DFT results

PBE run on Li6NCl3 (I4/m, tetragonal), on the lattice of Li6NBr3 finished: electron effective mass = 0.43 mₑ
PET-OMat-S (machine-learned potential) run on Ta3WMo3 (R3m) finished: ΔE_f = -0.14 eV/atom
r²SCAN run on B4NPAs2 (P-42m, tetragonal) finished: electron effective mass = 0.32 mₑ
PBE+D3(BJ) run on TaWSSe3 (P3m1, trigonal), +1.5% biaxial strain in the (0001) plane, other dimensions held finished: electronic density of states near the Fermi level (within about 0.2 eV) = 0.431 states/eV per atom, strain energy = 6.099 meV/atom, ⟨σ_∥⟩ (tension positive) = 3.345 GPa
MACE-MPA-0 (machine-learned potential) run on Ti8Si5Ge3 (Pm), +2% uniaxial strain along [010] finished: mean atomic volume = 15.5 A^3/atom
rigid-ion Morse (force field) run on TiGeO4 (Cmmm) finished: isotropic shear modulus μ (Hill approximation) = 146.4 GPa, Hill-averaged Young's modulus = 368.2 GPa, VRH Poisson's ratio = 0.257, longitudinal wave velocity of the polycrystalline aggregate = 9.331 km/s, aggregate shear-wave velocity V_S = 5.335 km/s, Debye characteristic temperature from elastic data = 821.2 K
MACE-MPA-0 (machine-learned potential) run on PbGaGeH (P3m1, trigonal) (remark: doubtful: it relaxed to a cell whose proportions differ from the given one's by over 8%) finished: bulk elastic modulus = 26 GPa
PBEsol run on V2Se5 (Cmmm) finished: magnetic moment per atom = 0.13 μB/atom
PET-OMat-S (machine-learned potential) run on Sc4AlN5 (C2/m), -2% biaxial strain in the (010) plane finished: strain energy = 12.99 meV/atom, ⟨σ_∥⟩ (tension positive) = -9.758 GPa
PBEsol run on HfTaTi2O8 (Cmmm, orthorhombic) (remark: doubtful) finished: electronic density of states near the Fermi level (within about 0.4 eV) = 0.345 states/eV per atom, spin polarization near the Fermi level = 52.99 %
PBEsol run on BiNiO3 (R3c), +1% biaxial strain in the (0001) plane, other dimensions held finished: strain energy = 2.406 meV/atom, ⟨σ_∥⟩ (tension positive) = 3.878 GPa
LDA run on TaNb2CN2 (Immm) finished: mean atomic volume = 10.6 A^3/atom
HSE06@PBE run on ordered Cd0.375Zn0.625O (Pm, monoclinic) finished: calculated lowest direct bandgap = 1.667 eV
HSE06 run on ZrSeTe, sheet, on the lattice of MoSeTe (remark: doubtful: this k-mesh is coarse for a metal) finished: work function = 4.64 eV
PBE run on quartz-type gallium phosphate, -1% biaxial strain in the (0001) plane finished: strain energy = 0.911 meV/atom, ⟨σ_∥⟩ (tension positive) = -0.722 GPa
r²SCAN run on Ta2Nb2VMoN6 (P-6), +3% uniaxial strain along [0001] finished: unit cell dimension a = 5.125 Å, length of lattice vector c = 5.901 Å, mass per unit volume = 9.634 g/cc, average nearest-neighbour interatomic distance = 2.060 Å, minimum first-shell distance around Nb = 2.167 Å, distance from Nb to its farthest first-shell neighbor = 2.185 Å